Calculated properties

detailed balance with unit sticking on rev-vdW-DF2 predicts that AlHCl₂ on the Al/Co-terminated (110) surface of CoAl (remark: this method missed its lab check on binding energies) has a log10 of the desorption rate constant in s⁻¹ (200 °C) of -12.0, a log10 of the desorption rate constant in s⁻¹ (300 °C) of -7.1 and a log10 of the desorption rate constant in s⁻¹ (400 °C) of -3.7.
detailed balance with unit sticking on rev-vdW-DF2 predicts that Al(N(CH3)2)(CH3)2 adsorbed on Al-terminated Al3Ta(110) (remark: this method missed its lab check on binding energies; some starts fell apart, so it may be short-lived) has a log10 of the desorption rate constant in s⁻¹ (200 °C) of -0.3, a log10 of the desorption rate constant in s⁻¹ (300 °C) of 3.1 and a log10 of the desorption rate constant in s⁻¹ (400 °C) of 5.5.